DFT results

Compound & Functional & Separation work [J/m^2] & Shortest distance across the interface [Å] & V$_{CPD}$ [eV] \\
\hline
cubic LaCd(110)/hexagonal NbAu$_{2}$(11-20) interface & r2SCAN+rVV10 & 3.02 & 2.83 & -1.84 \\